dehydrated amorphous SiO2 with 1.4 free OH groups per nm² and strained, exposed Si atoms, PH3 adsorbed, surface cell area 1.45 nm² by transition-state theory on HSE06-D3(BJ)//r²SCAN+rVV10 (remark: not checked against measurements; one patch of a glass that a learned potential made; the slab has a lower form) -> activation energy for molecular desorption from the Arrhenius equation at 250 °C 0.58 eV, lg(k_des/s⁻¹), molecular desorption, T = 150 °C 8.6, lg(k_des/s⁻¹), molecular desorption, T = 250 °C 9.9, lg(k_des/s⁻¹), molecular desorption, T = 350 °C 10.8, lg(k_des/s⁻¹), molecular desorption, T = 450 °C 11.5